Calculated properties

PBE+D3(BJ) run on TaWMo2Se8 (Cm), +0.75% uniaxial strain along [010] finished: energy relative to the unstrained cell = 0.556 meV/atom, uniaxial stress, positive in tension = 1.243 GPa
GGA-PBEsol run on EuRhPdAl₉ (#187) finished: formation energy = -0.45 eV per atom